DFT results

With DFT-PBEsol, we obtain for the band of the Hf-O stretch of O bonded to two Hf and Ru (the lower in wavenumber of 2 such; one mode per cell) at the reacting site after the step O-H* + RuCp2 → O-Ru(C5H5)* + CpH on HfO2(-111) (monoclinic, hydroxylated, terminal OH 2.3/nm², bridging OH 2.3/nm²) (supercell cross-section 1.3 nm²) (remark: the product may have lower forms) an average length of the bonds undergoing the stretching vibration of 2.045 Å.
With DFT (r2SCAN), we obtain for an O atom (bonded to 4 Zn; 3.45 Å from the defect) at an O vacancy (charge +2; the missing O was bonded to 4 Zn; nearest metals Zn at 1.7 Å, Zn at 2.4 Å, Zn at 2.7 Å, Zn at 2.9 Å and In at 3.1 Å) in a-InZnO (In:Zn = 1:5) (remark: not checked against measurements; a learned potential made the glass; includes a lasting rearrangement of the glass; without the cell's charged background, about 0.2 eV higher per unit of positive charge; with the core hole its sign may differ) an initial-state O 1s core-level binding energy shift relative to the O average in the defect-free film of -0.03 eV and an initial-state oxygen 1s core-electron binding energy minus that of the same atom without the defect of 0.13 eV.
Calculations on one impact of a neutral 25 eV Ar atom on clean Ge(100)-p(2×2) with buckled dimers (normal incidence, b = 1.00 Å and 1.57 Å to Ge atoms at 1.6 Å and 3.0 Å below the top respectively, Ts = 0 K) with r²SCAN molecular dynamics (remark: not checked against measurements; one trajectory, not a mean) yield an E_kin(reflected Ar) of 2.50 eV, an energy ratio E1/E0 of the scattered Ar projectile of 10.0 %, an angle between the outgoing direction of the reflected Ar and the surface normal of 24 ° and a scattering angle of reflected Ar relative to the incident direction of 156 °.
Calculations on an O vacancy (charge +2; 0.9 Å into the amorphous Al2O3 from the interface; nearest its centre are O at 1.7 Å, Zr at 2.5 Å and O at 2.7 Å) in a stack of bilayer of a-ZrO2 on top of a-Al2O3 with PBEsol on HSE06 geometries (remark: atoms' shifts narrowly missed their lab check; one small model of the interface; includes a wider rearrangement of the stack; atoms move off their sites) yield a defect-induced initial-state Al 2p core-level shift for one atom 3.4 Å from the defect center of 0.38 eV, an initial-state O 1s core-level shift (CLS) in binding energy due to the defect for a single atom at 3.4 Å from its centre (lower in value of 2 inequivalent sites there) of 0.56 eV, a defect-induced O 1s core-level binding energy shift (initial-state approximation, single atom at 3.4 Å from the defect centre, higher-valued of 2 groups there) of 0.91 eV, a defect-induced initial-state Zr 3d core-level shift for one atom 3.5 Å from the defect center of 0.56 eV and a defect-induced initial-state O 1s core-level shift for one atom 3.6 Å from the defect center of 0.42 eV.
With DD-r²SCAN, we obtain for the Mn_{Ga}-F_{N} associate in gallium nitride (spin magnetic moments of 4 and 5 μB in charge states 0 and -1, respectively) (remark: one charge is never the lowest (negative U); may be a broken-symmetry spin state; it has rearranged away from the named sites; from an extrapolated curve; such values missed their lab check) a relaxation energy in charge state -1, from the equilibrium geometry of charge state 0 of 0.99 eV and a Huang–Rhys factor S for relaxation in charge state -1 from the geometry of charge state 0 of 41.
Calculations on solid Cr(C16H22Si2) (C16H22Si2 has SMILES C[Si](C)(c1ccccc1)[Si](C)(C)c1ccccc1) (molecular crystal, space group Pnma, 4 formula units per primitive cell) with rev-vdW-DF2 yield an average Cr-C bond distance of 2.144 Å, a closest intermolecular C···H contact of 2.69 Å, a closest approach of hydrogen atoms in different molecules of 2.25 Å and a closest intermolecular Si···H contact of 3.36 Å.
With RPBE//r²SCAN+rVV10, we obtain for the reaction O-GaMe2* + H2O → O-GaMe(OH)* + CH4 (co-reactant's ligand exchange; following O-H* + GaMe3 → O-GaMe2* + CH4; the grafted Ga is bonded to one O and one OH of the surface) on hydroxylated α-Al2O3(0001) (15.3 bridging OH nm⁻²) (slab area 1.37 nm² per cell) (remark: not checked against measurements; includes a rearrangement of the surface) an E(pre-reaction complex) − E(surface) − E(gas-phase reactant) of -0.24 eV.
Calculations on the reaction Si-H* + SiH2(NEt2)2 → Si-SiH2(NEt2)* + HNEt2 (ligand exchange on a hydrogen-ended surface) on Si0.5Ge0.5(100)-(2×1), with one H on each dimer atom (1.22 nm² cell) with r²SCAN+rVV10 (remark: one random arrangement of the alloy; the saddle covers only part of the step) yield a d(H–N) at the TS (bond formed) of 1.03 Å, a TS distance between the two Si atoms that become bonded of 2.94 Å, a R(Si-H) in the transition-state geometry, bond broken of 2.51 Å, a R(Si-N) in the transition-state geometry, bond broken of 1.92 Å and a lower bound on the imaginary mode frequency at the first-order saddle point of 40 cm⁻¹.
Calculations on the etch step *GaBr2 + HBr(g) → *GaBr2-Br + H (on 1 O) (HBr splitting its H-Br bond; once the site has reacted with 2 HBr) on clean (010)-oriented β-Ga2O3 surface (supercell cross-section 1.37 nm²) with r²SCAN+rVV10 (remark: not checked against measurements; other bonds change too; the surface is metastable, as it has a lower form) yield an energy of reaction (infinitely separated reactants to product) of -1.96 eV.
With HSE06 on r²SCAN+rVV10 geometries, we obtain for tetragonal (P42/nmc) Hf0.5Zr0.5O2 co-doped with 3.12 at.% Ba and 6.25 at.% Ta (cation basis) (zero pressure, one Zr15Hf14Ta2BaO64 SQS) (remark: not checked against measurements; the tetragonal cell is distorted, and is tetragonal only on average) a highest occupied electronic level measured from that of the polar Pca2_1 structure, with energies lined up at the anions of -0.29 eV and a ΔEC relative to the polar Pca21 phase (aligned at the anions) of 0.18 eV.
Calculations on an O vacancy with added 2 H near the interface of HfO2/SiO2 on Si0.75Ge0.25(001) strained to Si (0.9 Å into the amorphous SiO2 from interface 1, the upper (001) face of Si0.75Ge0.25 against SiO2) with HISS (remark: one site in one model; not checked against measurements) yield an energy required to remove 2 H as free atoms, with the charge staying at 0 of 6.00 eV, an energy released on binding 2 free H atoms, EF = E_VBM of Si0.75Ge0.25 of 6.00 eV, a binding energy relative to 2 free H atoms (positive if bound), Fermi level at mid-gap of Si0.75Ge0.25 of 6.00 eV and a binding energy relative to 2 atomic H (positive if bound), EF = E_VBM + Eg of Si0.75Ge0.25 of 6.00 eV.
Calculations on an Ir atom dissolved interstitially in amorphous HfAl2O5 (total charge +3, EF halfway between the band edges, sample mean over cells with the metal at each cell's lowest-energy site) with PBEsol on r²SCAN geometries (remark: not checked against measurements; a learned potential made the glass; the glass settled further in some cells) yield a solution energy relative to bulk Ir of 4.83 eV and a solution energy relative to a free Ir atom of -3.54 eV.
Calculations on a C atom (bonded to O and 3 C; C-O 1.42 Å, C-C 1.53 Å) of intact adsorbed Hf(OtBu)4 on bare Mo(110) (coverage 0.65 per nm²) with r²SCAN on r²SCAN+rVV10 geometries (remark: the hole is probably overscreened in this small cell; a charge-transfer final state, so the main line may lie higher) yield a C Bader charge (core-hole state, incl. hole charge) of -0.50 e and an adsorbate's uptake of Bader electrons in response to core ionisation (overstates the charge transfer) of 0.57.
With RPBE on rescaled rev-vdW-DF2 geometries, we obtain for one Rh atom filling a single Co vacancy 1.9 Å beneath the Co/Si-terminated (110) facet of CoSi2 (remark: the same calculation in rev-vdW-DF2 missed its lab check on pure metals) an energy to replace one cobalt atom with rhodium, using solid rhodium and ferromagnetic solid cobalt as reservoirs of 0.01 eV and an E_seg (vs. equivalent site 3.8 Å deep, negative when this site is preferred) of 0.07 eV.
Calculations on Sn randomly substituted for Rh in cubic rhodium (Fm-3m, cubic) (concentration of 2.9 per 100 host sites, no thermal vibrations, isotropic average) with PBEsol + Kubo-Greenwood yield a residual resistivity ρ0 of 10.4 μΩ-cm and a ρ_res/c (c = defect concentration) of 3.6 μΩ cm per % of sites.
With r²SCAN+rVV10, we obtain for an unsupported 6-cation-layer Hf0.5Zr0.5O2 (-111) slab cleaved from the monoclinic P21/c phase (Hf and Zr in alternate planes, bare, doped with 1 La for Hf and 1 F for O per 44 Å² cell, dopants in the outermost cation layer) (remark: not checked against measurements) a shortest La–F distance of 3.58 Å and an average bond vector change in regions remote from the dopants of 0.00 Å.